According to PET-OMat-S (machine-learned potential), Cr16CoNi intermetallic (#12) has a transverse elastic wave velocity in the polycrystal of 3.136 km/s and a ΘD (elastic) of 464.3 K. At the SevenNet-l3i5 (machine-learned potential) level, Mn8Ga3Ge (Amm2) shows a transverse elastic wave velocity in the polycrystal of 2.558 km/s and a ΘD (elastic) of 363.2 K. At the PET-MAD-S 1.6 (machine-learned potential) level, Ba2Ru2AsPF2 (#74) shows a transverse elastic wave velocity in the polycrystal of 2.474 km/s and a ΘD (elastic) of 301.2 K. At the PET-OMat-S (machine-learned potential) level, SrCa2Zn5Ga4 intermetallic (#5) shows a transverse elastic wave velocity in the polycrystal of 2.299 km/s and a ΘD (elastic) of 279.0 K.